Calculations on Ti₂VO₅ (space group Cmcm, orthorhombic) with r2SCAN+U yield a cell volume per atom of 12 Å³ per atom.

With r2SCAN with independent particles and HSE06's gap, at long wavelengths, we obtain for antiperovskite Ca₃SbN (gap: HSE06, wavelength: 589, thickness: 500) a static refractive index in the independent-particle approximation of 2.85 and an IPA birefringence Δn(0) in the static limit of 0.000.

Calculations on the (11-1) surface of CsEuAsS3 (space group P21/c) with r2SCAN+rVV10 yield a specific surface energy of 0.4 J/m².

Calculations on Cu₁₄ZnIn (space group P4/mmm, tetragonal) with RPBE (remark: +1.61 eV on another face) yield a DFT (RPBE) adsorption energy for N* of 0.81 eV.

With r²SCAN, we obtain for a (011̄2)-oriented surface of Mn₃FeSi₄ (space group R3, rhombohedral) a specific surface energy of 1.9 J/m².

Calculations on LaMn₄Si₂ (space group Cmmm, orthorhombic) with GGA-PBEsol yield a formation energy per atom of -0.4 eV atom⁻¹.

Calculations on RbCd(NO3)Cl2 (space group P63/mmc) with r2SCAN+rVV10, averaged at 300 K yield a direction-averaged hole mass of 9.48 m₀.

Calculations on SrCu2GeS4 (space group P3221) with DD-r2SCANH with spin-orbit coupling yield an excess of the smallest direct bandgap over the fundamental bandgap at the DD-r2SCANH level of 0.14 eV.

With r2SCANh, we obtain for Sr₈Hf₇VN₁₆ (space group C2/m, monoclinic) a net magnetization of 0.0 Bohr magnetons per atom.

Calculations on hydrogen dissolved at low concentration in TiMoC₂ (space group R3̄m, rhombohedral) with GGA-PBEsol yield a solution energy of H on the C site of -0.99 eV, an E_sol(H_C) at the solubility limit of -0.61 eV and a change in supercell volume on replacing one carbon atom with hydrogen of -0.4 Å3.

With r²SCAN, we obtain for SrEuO₂ (space group R3̄m, rhombohedral) a formation energy per atom of -3.0 eV atom⁻¹.

Calculations on 1T-NiTe₂ with r2SCAN+rVV10 yield an ionisation energy of a free-standing layer of 4.60 eV, a vacuum potential step across an isolated monolayer of 0.00 eV, a calculated band gap shift of the free-standing single layer relative to the bulk of 0.00 eV, a total magnetic moment per area of an isolated single layer of 0 μB per nm² and an E_exf of 36.0 meV Å⁻².